1. Zn5S2Se2Te (space group R3m, rhombohedral), -0.8% (0001) biaxial strain: PET-OMat-S (machine-learned potential) elastic strain energy 1.028 meV/atom, mean in-plane normal stress in the tension-positive convention -0.912 GPa
2. SnSi5 (space group I-4m2, tetragonal), -2.4% strain applied along the [100] axis: PBEsol elastic strain energy 5.598 meV/atom, uniaxial stress (+ tensile, − compressive) -3.351 GPa
3. L12 NbRu3 (space group Pm-3m), -1.6% biaxial strain in the (001) plane: CHGNet 0.3.0 (machine-learned potential) elastic strain energy 0.699 meV/atom, mean in-plane normal stress in the tension-positive convention -0.965 GPa
4. Hf2CaO5 (space group Cmcm, orthorhombic), +1.5% (001) biaxial strain, out-of-plane dimension fixed: MACE-MPA-0 (machine-learned potential) elastic strain energy 7.074 meV/atom, mean in-plane normal stress in the tension-positive convention 5.010 GPa
5. K2PO3F (space group Pnma, orthorhombic), -1.2% strain applied along the [100] axis: PET-OMat-S (machine-learned potential) elastic strain energy 0.258 meV/atom, uniaxial stress (+ tensile, − compressive) -0.410 GPa
6. GaSe, 2D sheet, both in-plane lattice constants changed by -2%: PET-OMat-S (machine-learned potential) elastic strain energy 7.327 meV/atom, average in-plane stress (tensile positive) -1.926 N/m
7. MoWO6 (space group P21/m, monoclinic), +3% strain along the [001] axis, no transverse cell relaxation: MACE-MPA-0 (machine-learned potential) elastic strain energy 8.446 meV/atom, uniaxial stress (+ tensile, − compressive) 5.997 GPa
8. CdZn2S3 (space group R3), +2% biaxial strain in the (0001) plane, other dimensions held: Stillinger-Weber (force field) elastic strain energy 10.22 meV/atom, mean in-plane normal stress in the tension-positive convention 3.659 GPa
9. Al4P2AsSb (space group P-42m, tetragonal), -3.6% strain applied along the [110] axis: PBE+D3 elastic strain energy 10.74 meV/atom, uniaxial stress (+ tensile, − compressive) -4.096 GPa
10. HgZnSeTe (space group Pmm2, orthorhombic), -0.5% (100) biaxial strain: PBE+D3 elastic strain energy 0.471 meV/atom, mean in-plane normal stress in the tension-positive convention -0.394 GPa
11. rocksalt AlN, -0.8% (111) biaxial strain: PET-MAD-S 1.6 (machine-learned potential) elastic strain energy 2.279 meV/atom, mean in-plane normal stress in the tension-positive convention -5.511 GPa
12. CdSiN2 (space group R3m, rhombohedral), +1% (0001) biaxial strain: PBEsol elastic strain energy 1.888 meV/atom, mean in-plane normal stress in the tension-positive convention 2.580 GPa
13. AgW2 (space group Fmmm, orthorhombic), -0.75% strain applied along the [100] axis: EAM (force field) elastic strain energy 0.749 meV/atom, uniaxial stress (+ tensile, − compressive) -1.880 GPa
14. In2Mg2O5 (space group P63/mmc, hexagonal), -1% (11-20) biaxial strain: r2SCAN elastic strain energy 1.610 meV/atom, mean in-plane normal stress in the tension-positive convention -1.782 GPa
15. SnGe (space group F-43m), -1% uniaxial strain along [111]: GFN1-xTB (tight binding) elastic strain energy 0.578 meV/atom, uniaxial stress (+ tensile, − compressive) -0.686 GPa
16. Pb2Cs2Br5I (space group Cmmm, orthorhombic), +0.8% (010) biaxial strain: PBEsol elastic strain energy 0.778 meV/atom, mean in-plane normal stress in the tension-positive convention 0.400 GPa
17. Ge2InSbTe5 (space group Cm, monoclinic), +3% (100) biaxial strain: SevenNet-0 (machine-learned potential) elastic strain energy 9.861 meV/atom, mean in-plane normal stress in the tension-positive convention 1.470 GPa
18. SiGe (space group P-6m2, hexagonal), +0.8% (10-10) biaxial strain: LDA elastic strain energy 1.631 meV/atom, mean in-plane normal stress in the tension-positive convention 1.535 GPa
19. Zn7S4Se3 (space group R3m, rhombohedral), +1.5% (0001) biaxial strain, out-of-plane dimension fixed: PBEsol elastic strain energy 4.320 meV/atom, mean in-plane normal stress in the tension-positive convention 2.481 GPa
20. Ti2PbBaO6 (space group Pmm2, orthorhombic), +3% (100) biaxial strain: AM05 (remark: doubtful: it relaxed to a cell whose proportions differ from the given one's by over 8%) elastic strain energy 9.918 meV/atom, mean in-plane normal stress in the tension-positive convention 4.015 GPa
21. In6PAs3Sb2 (space group P3m1, trigonal), +2.4% (0001) biaxial strain, out-of-plane dimension fixed: SevenNet-0 (machine-learned potential) elastic strain energy 10.83 meV/atom, mean in-plane normal stress in the tension-positive convention 2.756 GPa
22. Mo3WS8 (space group P-6m2, hexagonal), +0.75% strain applied along the [11-20] axis: PET-OMAD-S+D3(BJ) (machine-learned potential) elastic strain energy 0.651 meV/atom, uniaxial stress (+ tensile, − compressive) 1.678 GPa
23. Cd2SSe (space group P-6m2, hexagonal), +1.2% (0001) biaxial strain: PBEsol elastic strain energy 2.103 meV/atom, mean in-plane normal stress in the tension-positive convention 1.337 GPa
24. NiCo2Fe3 (space group Cmmm, orthorhombic), +1% (001) biaxial strain: EAM (force field) (remark: doubtful: it relaxed to a cell whose proportions differ from the given one's by over 8%) elastic strain energy 0.709 meV/atom, mean in-plane normal stress in the tension-positive convention 1.025 GPa
25. zincblende GaAs (space group F-43m, cubic), -3% (001) biaxial strain, out-of-plane dimension fixed: GFN1-xTB (tight binding) elastic strain energy 17.81 meV/atom, mean in-plane normal stress in the tension-positive convention -4.329 GPa
26. CdAlGaS4 (space group P2), +2% uniaxial strain along [100]: SevenNet-0 (machine-learned potential) elastic strain energy 0.996 meV/atom, uniaxial stress (+ tensile, − compressive) 0.688 GPa
27. MgAg4Cd2Sn (space group R-3m), -1.5% uniaxial strain along [0001], other dimensions held: MACE-MPA-0 (machine-learned potential) elastic strain energy 1.288 meV/atom, uniaxial stress (+ tensile, − compressive) -1.425 GPa
28. NbFeBa2O6 (space group Amm2, orthorhombic), +1.6% (001) biaxial strain: SevenNet-0 (machine-learned potential) elastic strain energy 5.284 meV/atom, mean in-plane normal stress in the tension-positive convention 3.643 GPa
29. orthorhombic-I HfO2, +1.6% (100) biaxial strain, out-of-plane dimension fixed: SevenNet-0 (machine-learned potential) elastic strain energy 7.521 meV/atom, mean in-plane normal stress in the tension-positive convention 6.428 GPa
30. BN, sheet, -1.2% uniaxial strain along a shortest lattice vector: PBE elastic strain energy 3.497 meV/atom, uniaxial membrane stress (negative in compression) -3.402 N/m
31. wurtzite ZnO (space group P63mc, hexagonal), +1.5% strain applied along the [11-20] axis: PBE elastic strain energy 0.937 meV/atom, uniaxial stress (+ tensile, − compressive) 1.699 GPa
32. MgGeO3 (space group Cm, monoclinic), +1% strain along the [100] axis, no transverse cell relaxation: rigid-ion Morse (force field) elastic strain energy 0.671 meV/atom, uniaxial stress (+ tensile, − compressive) 1.968 GPa